With AM05, we obtain for CoBi (P63/mmc) a softest optical mode frequency at q = 0 (negative if unstable) of 111.2 cm-1.
With MACE-MPA-0 (machine-learned potential), we obtain for HfZr2GeS8 (P-4m2) a softest optical mode frequency at q = 0 (negative if unstable) of -39.70 cm-1.
With SevenNet-0 (machine-learned potential), we obtain for HfNb2V3N6 (P3m1) a softest optical mode frequency at q = 0 (negative if unstable) of -144.9 cm-1.
With MACE-MPA-0+D3(BJ) (machine-learned potential), we obtain for anti-Ruddlesden-Popper Sr4Sb2O (I4/mmm) a softest optical mode frequency at q = 0 (negative if unstable) of 64.75 cm-1.
With DFT (PBE), we obtain for Y2CN (R-3m) a softest optical mode frequency at q = 0 (negative if unstable) of 138.7 cm-1.
With DFT (PBE), we obtain for InScAl2N4 (P3m1) a softest optical mode frequency at q = 0 (negative if unstable) of 84.94 cm-1 and an average high-frequency dielectric constant of 5.862.
With DFT-LDA, we obtain for TaP (P-6m2) (ε_biax = -1.2% in the (0001) plane) a softest optical mode frequency at q = 0 (negative if unstable) of 352.1 cm-1.
With PET-OMAD-S (machine-learned potential), we obtain for AlB2-type MgB2 (P6/mmm) a softest optical mode frequency at q = 0 (negative if unstable) of 325.2 cm-1.
Calculations on In4NP2As (R3m) with DFT (PBE) yield a softest optical mode frequency at q = 0 (negative if unstable) of 36.01 cm-1.
Calculations on a two-dimensional crystal of HfZrP2I2 with PET-OMat-S (machine-learned potential) yield a softest optical mode frequency at q = 0 (negative if unstable) of 24.49 cm-1.
With DFT-LDA, we obtain for cubic BaZrO3 (Pm-3m) (at 4.5 GPa) a softest optical mode frequency at q = 0 (negative if unstable) of 111.5 cm-1, an average high-frequency dielectric constant of 4.927, a long-wavelength refractive index n_∞ averaged over polarisation directions of 2.220 and a signed birefringence (n_ε − n_ω) of 0.000. In the lab, BaZrO3 (Pm-3m) at ambient pressure shows an electronic permittivity of 4.
With DFT-LDA, we obtain for Ge3Si5 (P3m1) a softest optical mode frequency at q = 0 (negative if unstable) of 61.59 cm-1.